r²SCAN+rVV10 gives the reaction S-S + HBr → S-Br + H-S of one molecule with one S-S bond in GeS₂ with an amorphous structure (at one 2.05 Å bond picked for a low transition state, with the attacked S bonded to 1 S and 1 Ge, and the leaving S to 1 S and 1 Ge at an angle of 101° to the bond, with the molecule beside it, before it reacts) (remark: a learned potential made the glass) a net charge on the attacked S by Bader partitioning of -0.30 e, a partial charge (Bader) on the leaving S of -0.32 e, a Bader charge of the molecule-derived Br of -0.24 e and a Bader charge q(H) of the transferred atom of 0.19 e.